GeO [P4/nmm] by rVV10 -> volume per atom 15 Å^3/atom